Relaxed structures from a DFT study of Ru(CO)2 adsorbed on Ru/Si-terminated CsCl-type RuSi(110) precovered with 8.2 SiCl per nm²

They can include metastable forms and reference structures, such as a clean host or a free molecule. Learned potentials proposed many of the starting structures, and made any amorphous part.

A slab (C2Cl8O2Ru33Si40), relaxed in rev-vdW-DF2 with the first 32 atoms held:
85
Lattice="10.1525 0 0 -3.3842 9.5719 0 0 0 25" pbc="T T F"
Ru 0.846 1.196 6
Si 3.384 1.196 6
Ru 5.922 1.196 6
Si 8.46 1.196 6
Si 0 3.59 6
Ru 2.538 3.59 6
Si 5.076 3.59 6
Ru 7.614 3.59 6
Ru -0.846 5.982 6
Si 1.692 5.982 6
Ru 4.23 5.982 6
Si 6.768 5.982 6
Si -1.692 8.375 6
Ru 0.846 8.375 6
Si 3.384 8.375 6
Ru 5.922 8.375 6
Si 0 0 8.072
Ru 2.538 0 8.072
Si 5.076 0 8.072
Ru 7.614 0 8.072
Ru -0.846 2.393 8.072
Si 1.692 2.393 8.072
Ru 4.23 2.393 8.072
Si 6.768 2.393 8.072
Si -1.692 4.786 8.072
Ru 0.846 4.786 8.072
Si 3.384 4.786 8.072
Ru 5.922 4.786 8.072
Ru -2.538 7.179 8.072
Si 0 7.179 8.072
Ru 2.538 7.179 8.072
Si 5.076 7.179 8.072
Ru 7.576 3.542 10.126
Si 5.049 3.612 10.141
Ru -0.851 5.962 10.091
Si -1.627 8.394 10.123
Ru 0.852 8.365 10.06
Si 3.368 8.356 10.147
Ru 5.877 8.402 10.129
Si 3.359 1.122 10.232
Ru 5.912 1.139 10.161
Ru 0.882 1.179 10.151
Si 8.446 1.235 10.201
Ru 2.584 3.56 10.154
Si 1.645 5.981 10.197
Ru 4.163 6.021 10.156
Si 6.818 5.988 10.153
Si -0.162 3.528 10.347
Si 9.979 0.184 12.07
Ru 5.875 4.804 12.094
Ru -2.501 7.377 12.126
Si 5.149 0.041 12.248
Si 6.548 2.307 12.156
Si 1.595 2.523 12.159
Ru 0.801 4.683 12.21
Si 3.291 4.761 12.221
Si 5.142 7.18 12.165
Ru 2.325 7.276 12.229
Ru 4.212 2.302 12.321
Si -0.079 7.86 12.265
Ru 7.69 0.006 12.375
Si -1.372 5.519 12.687
Ru 1.957 0.409 13.015
Ru 8.39 3.301 12.99
Ru 4.052 6.154 14.106
Si 4.812 3.838 14.178
Si 8.577 1.239 14.268
C 2.203 6.913 14.281
Si 3.643 1.291 14.417
Si 0.25 3.64 14.368
Si -2.553 8.227 14.365
Si 5.239 8.175 14.774
Si 0.696 1.383 14.868
Si 7.042 3.656 14.873
O 1.373 6.984 15.111
Cl 4.821 0.171 15.667
Cl 3.337 2.904 15.903
C 4.043 5.827 15.982
Cl -1.418 7.628 15.968
Cl 7.469 1.896 16.2
Cl 0.231 4.558 16.23
Cl 7.089 5.028 16.426
Cl 4.892 8.595 16.809
Cl 0.957 1.065 16.916
O 3.883 5.634 17.108

A slab (C2Cl8O2Ru33Si40), relaxed in rev-vdW-DF2 with the first 32 atoms held:
85
Lattice="10.1525 0 0 -3.3842 9.5719 0 0 0 25" pbc="T T F"
Ru 0.846 1.196 6
Si 3.384 1.196 6
Ru 5.922 1.196 6
Si 8.46 1.196 6
Si 0 3.59 6
Ru 2.538 3.59 6
Si 5.076 3.59 6
Ru 7.614 3.59 6
Ru -0.846 5.982 6
Si 1.692 5.982 6
Ru 4.23 5.982 6
Si 6.768 5.982 6
Si -1.692 8.375 6
Ru 0.846 8.375 6
Si 3.384 8.375 6
Ru 5.922 8.375 6
Si 0 0 8.072
Ru 2.538 0 8.072
Si 5.076 0 8.072
Ru 7.614 0 8.072
Ru -0.846 2.393 8.072
Si 1.692 2.393 8.072
Ru 4.23 2.393 8.072
Si 6.768 2.393 8.072
Si -1.692 4.786 8.072
Ru 0.846 4.786 8.072
Si 3.384 4.786 8.072
Ru 5.922 4.786 8.072
Ru -2.538 7.179 8.072
Si 0 7.179 8.072
Ru 2.538 7.179 8.072
Si 5.076 7.179 8.072
Ru 0.891 1.166 10.119
Ru -0.887 6.004 10.13
Si 1.695 5.998 10.138
Ru 4.243 5.956 10.143
Si -1.719 8.344 10.146
Ru 0.852 8.359 10.102
Si 3.39 8.405 10.143
Ru 5.941 8.353 10.108
Si 3.38 1.155 10.153
Ru 5.869 1.218 10.153
Si 8.486 1.245 10.171
Si -0.026 3.585 10.157
Ru 2.562 3.552 10.174
Si 5.096 3.587 10.179
Ru 7.569 3.609 10.179
Si 6.754 5.97 10.178
Ru 7.703 0.054 12.127
Ru -0.785 2.443 12.137
Si 3.372 4.774 12.114
Ru 0.859 4.871 12.149
Si 5.109 -0.001 12.23
Si 0.036 0.098 12.158
Si 1.604 2.466 12.229
Si -1.612 4.989 12.214
Si 0.074 7.164 12.21
Si 5.008 7.161 12.203
Ru 2.552 7.291 12.168
Ru -0.831 9.377 12.224
Si 6.633 2.191 12.336
Ru 5.859 4.625 12.322
Ru 7.425 7.177 12.326
Ru 4.096 2.248 12.435
Si 7.849 3.509 13.848
Ru 3.934 5.934 14.203
C 2.647 7.582 14.223
Si -1.55 8.124 14.246
Si 2.866 1.168 14.253
Si 4.72 3.688 14.284
Si 1.798 4.843 14.295
Si 5.331 9.512 14.386
Si 6.024 7.242 14.573
O 2.273 8.321 15.053
Si 0.8 0.518 15.192
Cl -0.289 6.961 15.477
Cl 8.424 3.964 15.753
Cl 3.806 0.62 16.029
Cl 7.607 0.705 15.974
Cl 1.455 3.838 16.076
C 3.88 6.021 16.12
Cl 5.361 3.231 16.19
Cl 6.773 6.79 16.488
Cl 0.616 0.693 17.249
O 3.715 6.082 17.254

A slab (C2Cl8O2Ru33Si40), relaxed in rev-vdW-DF2 with the first 32 atoms held:
85
Lattice="10.1525 0 0 -3.3842 9.5719 0 0 0 25" pbc="T T F"
Ru 0.846 1.196 6
Si 3.384 1.196 6
Ru 5.922 1.196 6
Si 8.46 1.196 6
Si 0 3.59 6
Ru 2.538 3.59 6
Si 5.076 3.59 6
Ru 7.614 3.59 6
Ru -0.846 5.982 6
Si 1.692 5.982 6
Ru 4.23 5.982 6
Si 6.768 5.982 6
Si -1.692 8.375 6
Ru 0.846 8.375 6
Si 3.384 8.375 6
Ru 5.922 8.375 6
Si 0 0 8.072
Ru 2.538 0 8.072
Si 5.076 0 8.072
Ru 7.614 0 8.072
Ru -0.846 2.393 8.072
Si 1.692 2.393 8.072
Ru 4.23 2.393 8.072
Si 6.768 2.393 8.072
Si -1.692 4.786 8.072
Ru 0.846 4.786 8.072
Si 3.384 4.786 8.072
Ru 5.922 4.786 8.072
Ru -2.538 7.179 8.072
Si 0 7.179 8.072
Ru 2.538 7.179 8.072
Si 5.076 7.179 8.072
Si 3.386 1.209 10.142
Si 8.452 1.234 10.096
Ru 7.648 3.569 10.104
Si -1.675 8.346 10.128
Ru 5.939 8.412 10.097
Ru 5.932 1.21 10.187
Ru 0.836 1.268 10.185
Si -0.004 3.631 10.223
Ru 2.59 3.565 10.174
Si 5.122 3.638 10.209
Ru -0.843 5.99 10.154
Si 1.666 6.01 10.152
Ru 4.228 6.008 10.201
Si 6.761 5.956 10.158
Ru 0.816 8.404 10.182
Si 3.347 8.383 10.159
Si -3.369 9.552 12.002
Si 5.079 7.367 12.066
Si 1.681 2.438 12.247
Si 6.743 2.453 12.227
Ru 0.871 4.78 12.225
Si 3.204 4.792 12.177
Si 8.007 4.762 12.202
Si 1.674 9.56 12.167
Ru 7.728 0.07 12.28
Si -0.002 7.139 12.308
Ru -2.499 7.16 12.257
Ru 2.551 7.323 12.342
Ru 2.478 0.06 12.354
Ru 4.349 2.321 12.444
Ru 9.161 2.576 12.431
Ru 5.475 5.145 12.78
Si 9.217 0.785 14.156
Si 3.486 1.014 14.236
Si -0.188 3.974 14.151
Si 3.376 8.675 14.217
Si -2.395 8.799 14.191
Si 3.933 6.274 14.305
Si 4.936 3.538 14.372
Si 6.528 6.561 14.444
Cl 3.149 4.588 15.506
Cl 7.983 5.355 15.477
Cl 1.634 9.432 15.482
Ru 4.855 7.722 15.912
Cl 2.599 1.724 15.974
Cl 5.922 2.961 16.085
Cl -1.534 8.35 16.069
Cl 0.157 3.67 16.178
Cl 8.68 0.772 16.26
C 3.375 7.488 17.081
C 5.933 6.886 17.291
O 2.516 7.152 17.778
O 6.455 6.367 18.176

A slab (Cl8Ru32Si40), relaxed in rev-vdW-DF2 with the first 32 atoms held:
80
Lattice="10.1525 0 0 -3.3842 9.5719 0 0 0 25" pbc="T T F"
Ru 0.846 1.196 6
Si 3.384 1.196 6
Ru 5.922 1.196 6
Si 8.46 1.196 6
Si 0 3.59 6
Ru 2.538 3.59 6
Si 5.076 3.59 6
Ru 7.614 3.59 6
Ru -0.846 5.982 6
Si 1.692 5.982 6
Ru 4.23 5.982 6
Si 6.768 5.982 6
Si -1.692 8.375 6
Ru 0.846 8.375 6
Si 3.384 8.375 6
Ru 5.922 8.375 6
Si 0 0 8.072
Ru 2.538 0 8.072
Si 5.076 0 8.072
Ru 7.614 0 8.072
Ru -0.846 2.393 8.072
Si 1.692 2.393 8.072
Ru 4.23 2.393 8.072
Si 6.768 2.393 8.072
Si -1.692 4.786 8.072
Ru 0.846 4.786 8.072
Si 3.384 4.786 8.072
Ru 5.922 4.786 8.072
Ru -2.538 7.179 8.072
Si 0 7.179 8.072
Ru 2.538 7.179 8.072
Si 5.076 7.179 8.072
Ru 0.843 1.199 10.139
Si 8.424 1.179 10.115
Ru 2.53 3.597 10.107
Ru -0.854 6.003 10.089
Si 1.691 5.991 10.113
Ru 4.265 5.95 10.133
Ru 0.829 8.391 10.119
Ru 5.925 8.364 10.072
Si 3.328 1.142 10.222
Ru 5.872 1.159 10.151
Si -0.083 3.591 10.225
Si 5.062 3.591 10.168
Ru 7.612 3.561 10.178
Si 6.791 6.017 10.159
Si 3.423 8.325 10.154
Si -1.642 8.485 10.248
Si 1.624 2.644 12.133
Ru 2.505 7.107 12.072
Si 6.487 2.255 12.16
Ru 0.745 4.796 12.166
Ru 5.98 4.81 12.22
Si 5.122 7.213 12.212
Si -0.019 7.279 12.235
Ru -2.481 7.368 12.153
Ru 4.246 9.524 12.178
Si 9.753 1.022 12.265
Ru 4.108 2.515 12.261
Si 3.318 4.845 12.274
Si -1.672 5.255 12.338
Si 1.808 9.407 12.252
Ru 1.842 0.488 12.914
Ru 8.447 3.064 13.057
Si 3.902 0.763 13.967
Si 4.679 3.615 14.233
Si 0.396 3.872 14.328
Si -2.805 8.43 14.26
Si 6.895 3.961 14.549
Si 5.04 8.999 14.46
Si 1.081 1.682 14.921
Si 8.837 1.656 15.081
Cl 3.489 4.44 15.698
Cl 4.845 0.585 15.785
Cl 4.036 7.817 15.846
Cl 0.198 5.11 15.975
Cl -1.881 8.001 16.073
Cl 6.998 5.123 16.23
Cl 1.845 1.662 16.854
Cl 8.244 2.066 17.036
